Calculated properties

Q: What does DFT (PBEsol) give for the step edge parallel to [001] between (110) terraces of RuAl (ruthenium aluminide) [Pm3̄m, No. 221] (unreconstructed, one layer high, from the vicinal (320) surface with terraces 10.5 Å wide, lowest-energy edge termination in PBEsol at midway chemical potentials, whose least coordinated atom is Al with 8 neighbours, with 0.5 more Al atoms per period than the crystal and its terraces would have) (remark: the same calculation in r2SCAN+rVV10 missed its lab check; the unreconstructed terrace may be unstable against steps)?
A: The ledge energy per edge period in equilibrium with a pure ruthenium reservoir is -5 meV.

Task: estimate the RPBE on rescaled PBEsol geometries result for the B step (close-packed, with a triangular microfacet) on the (111) surface of Co [Fm-3m] (unreconstructed, one layer high, from the vicinal (221) surface with terraces 7.1 Å wide) (remark: the same calculation in r2SCAN+rVV10 missed its lab check).
Answer: step energy per repeat unit along the edge 375 meV and step line energy 149.2 meV/Å